First-principles data

- orthorhombic TaMo2ReS8 (Pmm2), -1% biaxial strain in the (010) plane: PBE+D3(BJ) mean atomic volume 17.2 Å³ per atom